formula  symmetry  theory  shear modulus [GPa]  Young's modulus E [GPa]  experiment
chromium(III) fluoride  #167  r2SCAN+rVV10  49  111  -
iron(II) oxide  #119  r2SCAN+U  29  80  FeO (cubic, Fm-3m): shear modulus 46.8 GPa (single crystal, isotropic average from single-crystal constants, nonstoichiometric wüstite, zero-pressure value of linear fit, GHz ultrasonic interferometry)
Y3Si5ON9  #57  r2SCAN  118  291  -
MgCu2  #227  r2SCAN  33  89  shear modulus 36 GPa (Voigt average from measured stiffnesses)
SrBi2O4  #12  r2SCAN+rVV10  21  51  -
Sc16Cu32Ga15Ge  #229  r2SCAN  40  107  -
LiIn2PSe2  #119  r2SCAN+rVV10  20  51  -
CuSe  Cmcm  PBEsol  21  58  -
BaAgIn2Sn  #107  r2SCAN  23  60  -
Ni2TaGa  Fm-3m  r2SCAN  52  144  -
Li4MgSi  #164  r2SCAN  23  55  -
TiVMo2  Fm-3m  r2SCAN  30  87  -
layered perovskite strontium pyroniobate  #36  r2SCAN  62  155  -
Dy2AsSe  #59  r2SCAN+rVV10  56  139  -
Ruddlesden–Popper Sr3Ti2O7  -  r2SCAN+rVV10  95  238  -
Ge2Te  #63  r2SCAN+D4  20  50  -